First-principles data

amorphous InGaZnO₄, O atom (neighbours Ga at 1.83 Å (which has 3 O), Zn at 1.96 Å (4 O), In at 2.02 Å (5 O); 3.1 Å from the defect) at an O vacancy (charge +1; the missing O was bonded to 1 In, 1 Ga and 1 Zn; nearest metals Ga at 1.9 Å, Zn at 2.3 Å, In at 2.5 Å, Zn at 3.2 Å and In at 3.4 Å) / LAK on r2SCAN geometries (remark: not checked against measurements; a learned potential made the glass; it may ionize in a larger cell; this form is never the stable one in HSE06) / isotropic component of the ¹⁷O hyperfine tensor: -58.0 MHz / principal value of A(¹⁷O) with the smallest magnitude: -52.5 MHz / principal ¹⁷O HFCC (middle in magnitude): -52.6 MHz / ¹⁷O HFC tensor principal value of greatest magnitude: -68.9 MHz